Simulation summary

- Ba<sub>3</sub>HfSn<sub>2</sub>O<sub>9</sub> (P4/mmm): rSCAN hole mass (harmonic mean over directions) 1.805 m_e
- ScCu<sub>2</sub>InO<sub>4</sub> (C2/m), under biaxial strain of +3% in the (010) plane: DFT-PBEsol (remark: doubtful) hole mass (harmonic mean over directions) 4.466 m_e
- Sr<sub>2</sub>ZrSnS<sub>6</sub> (P-3m1): DFT-PBEsol hole mass (harmonic mean over directions) 0.596 m_e
- NaAuClBr (R3m): DFT (r2SCAN) (remark: doubtful: the gap is so narrow that the bands may be inverted) hole mass (harmonic mean over directions) 0.170 m_e
- Ga<sub>3</sub>AlP<sub>3</sub>As (R3m), (11-20) in-plane biaxial strain of -4.5%, no out-of-plane cell relaxation: PW91 hole mass (harmonic mean over directions) 0.276 m_e
- Mg<sub>2</sub>GeSiN<sub>4</sub> (P2<sub>1</sub>): PW91 hole mass (harmonic mean over directions) 1.620 m_e
- Mo<sub>2</sub>SSe<sub>3</sub> (P3m1), uniaxial [0001] strain of +1.2%: GFN1-xTB (tight binding) (remark: doubtful: it relaxed to a cell whose proportions differ from the given one's by over 8%) hole mass (harmonic mean over directions) 1.479 m_e, energy relative to the unstrained cell 0.621 meV/atom, uniaxial stress, positive in tension 0.801 GPa
- Mg2Cd2Zn3O7 (R3m), +2.4% biaxial strain in the (0001) plane, other dimensions held: DFT-PBE (remark: doubtful: the gap is so narrow that the bands may be inverted) hole mass (harmonic mean over directions) 0.500 m_e
- GeSiO<sub>4</sub> (I4<sub>1</sub>md): DFT (r2SCAN) hole mass (harmonic mean over directions) 1.323 m_e
- bismuth stannate (Fd-3m), at the lattice parameters of Bi<sub>2</sub>Ru<sub>2</sub>O<sub>7</sub>: LAK hole mass (harmonic mean over directions) 3.165 m_e
- Ge4SSeTe2, sheet: rev-vdW-DF2 hole mass (harmonic mean over directions) 0.376 m_e
- YSc<sub>2</sub>InN<sub>4</sub> (I4/mmm): DFT-PBEsol (remark: doubtful) hole mass (harmonic mean over directions) 0.425 m_e
- Li<sub>2</sub>ZnSnS<sub>4</sub> (I-42m): optB88-vdW (remark: doubtful) hole mass (harmonic mean over directions) 0.613 m_e
- Pb2LaNbO6 (C2/m): DFT-PBEsol (remark: doubtful) hole mass (harmonic mean over directions) 0.871 m_e
- Sc<sub>3</sub>In<sub>2</sub>AlN<sub>6</sub> (C2/m), under biaxial strain of -2.4% in the (001) plane: DFT-PBEsol (remark: doubtful) hole mass (harmonic mean over directions) 0.735 m_e
- zirconium diselenide (P4<sub>2</sub>/nmc): DFT-PBEsol (remark: doubtful) hole mass (harmonic mean over directions) 0.244 m_e
- NaBiTe<sub>2</sub> (Fdd2): DFT-PBE (remark: doubtful) hole mass (harmonic mean over directions) 0.352 m_e
- CdIn<sub>2</sub>Se<sub>2</sub>Te<sub>2</sub> (C2), uniaxial [100] strain of +3%: PBEsol+D3(BJ) hole mass (harmonic mean over directions) 0.222 m_e, energy relative to the unstrained cell 4.965 meV/atom, uniaxial stress, positive in tension 1.515 GPa
- RuFe<sub>3</sub>C<sub>4</sub> (R3): DFT (LDA) (remark: doubtful: the gap is so narrow that the bands may be inverted) hole mass (harmonic mean over directions) 1.514 m_e
- PbSi<sub>2</sub>C<sub>3</sub> (P6<sub>3</sub>mc), under biaxial strain of -3% in the (11-20) plane: mBJ hole mass (harmonic mean over directions) 0.558 m_e
- γ-yttrium disilicate, (001) in-plane biaxial strain of -2.25%, no out-of-plane cell relaxation: DFT-PBEsol hole mass (harmonic mean over directions) 2.050 m_e, energy relative to the unstrained cell 14.54 meV/atom, mean in-plane stress, positive in tension -8.244 GPa
- titanium dioxide (P4<sub>2</sub>/nmc), 8 GPa: PBEsol+U (remark: doubtful) hole mass (harmonic mean over directions) 1.141 m_e [experiment: TiO2 (anatase, I41/amd) at ambient pressure: hole mass 0.8 m_e (298 K)]
- MgZn<sub>2</sub>O<sub>3</sub> (Imm2), 10 GPa: DFT (r2SCAN) (remark: doubtful) hole mass (harmonic mean over directions) 0.814 m_e
- BaAl2TiO6 (P4/mmm): DFT (r2SCAN) hole mass (harmonic mean over directions) 1.890 m_e